Simulation summary

crystal & symmetry & case & method & result & observed \\
\hline
SrSc$_{2}$Po$_{4}$ & P2/c & - & r²SCAN+rVV10 & mean electron mass 0.58 electron masses & - \\
rhombohedral BTO & R3m & - & r²SCAN, of the electrons alone & refractive index 2.292; birefringence 0.109 & BaTiO3 (P4mm): refractive index = 2.39 (single crystal, wavelength not explicitly stated); BaTiO3 (phase not stated): size of the birefringence = 0.061 (single crystal, at 546 nm, melt-grown, ferroelectric phase) \\
TlCl & Cmmm & - & DD-r²SCANH with spin-orbit coupling & calculated band gap 3.07 eV & TlCl (CsCl structure, Pm-3m): band gap = 3.25 eV (4.2 K, indirect, X6+ to R6-) \\
CdInGaTe4 & I-4 & - & r²SCAN+rVV10 & density 5.75 g/cm³; energy above competing phases 7 meV/atom; cohesive energy 2.88 eV/atom & - \\
SrMgIn$_{8}$ & P4/m & - & r²SCAN & net moment 0.00 μB per atom & - \\
Na2MgSn & P63/mmc & - & r²SCAN & net moment 0.00 μB per atom & - \\
cesium silver bismuth bromide (Cs$_{2}$AgBiBr$_{6}$) & Fm-3m & - & a symmetry test for piezoelectricity & largest piezoelectric shear coefficient 0.0 pC/N & - \\
Sc$_{2}$HfZrN$_{4}$ & P4/mmm & - & r²SCAN & net moment 0.00 μB per atom & - \\
Zr$_{4}$N$_{3}$H & Pm-3m & - & r²SCAN & volume 12.1 Å³ per atom & - \\
K2Si4O9 & P63/m & temperature: 300, bands: hse06, carriers: holes, doping: 19 & strained cells' levels (r²SCAN, without spin-orbit coupling) & holes' deformation potential 1.7 eV & - \\
K2SrMgI4Br2 & Cmc21 & - & r²SCAN & density 3.42 g/cm³; energy above competing phases 32 meV/atom; cohesive energy 3.05 eV/atom & - \\
AcSbTe & I4/mmm & - & r²SCAN & width of the hyperbolic range of photon energy 1.52 eV; chroma C* 23; lightness L* 54; redness a* 21; yellowness b* -8; least plasma energy over polarisations 0.80 eV & - \\
Na5Li3Nb8O24 & R3 & - & r²SCAN & lowest optical vibration at Γ 58 cm⁻¹; highest vibration at Γ, with the longitudinal shift 913 cm⁻¹; mean frequency of the polar vibrations 172 cm⁻¹ & - \\
defect chalcopyrite zinc thiogallate & - & temperature: 300, doping: 19 & r²SCAN & conductivity mass with 10¹⁹ electrons per cm³ at 300 K 0.27 mₑ; complexity factor with 10¹⁹ electrons per cm³ at 300 K 0.9; peak power factor with electrons at 300 K for 10 fs along the best axis 2.1 μW/(cm K²); conductivity mass with 10¹⁹ holes per cm³ at 300 K 1.09 mₑ; complexity factor with 10¹⁹ holes per cm³ at 300 K 6.3; peak power factor with holes at 300 K for 10 fs along the best axis 28.1 μW/(cm K²) & - \\
LiMg$_{2}$Zn$_{2}$P$_{3}$ & Cm & - & r²SCAN & net moment 0.00 μB per atom & - \\
Pt$_{2}$MnAl & Fm-3m & - & r²SCAN, from the Fermi surface & mean plasma frequency 5.19 eV & - \\